First-principles data

At the RPBE//rev-vdW-DF2 level, formation of cyclo[C(CH<sub>2</sub>CH<sub>3</sub>)CH<sub>2</sub>CH<sub>2</sub>CHCH]* and H* from cyclo[C(CH<sub>2</sub>CH<sub>3</sub>)CH<sub>2</sub>CH<sub>2</sub>CH<sub>2</sub>CH]* on the IrAl(110) facet with Al/Ir termination (remark: the reactant is unbound in this method, so this means little) shows an activation barrier from the adsorbed reactant of 0.77 eV.

According to HSE06, an adatom of Mo on the S face of free-standing Janus 2H-MoSSe monolayer (remark: the same atoms are lower as another defect; such values missed their lab check) has a transition level above valence band (+1/0) of 1.46 eV, a transition level below conduction band (+1/0) of 0.64 eV, a transition level relative to the vacuum level (+1/0) of -4.61 eV, a transition level above valence band (0/-1) of 2.33 eV, a transition level below conduction band (0/-1) of -0.23 eV and a transition level relative to the vacuum level (0/-1) of -3.73 eV.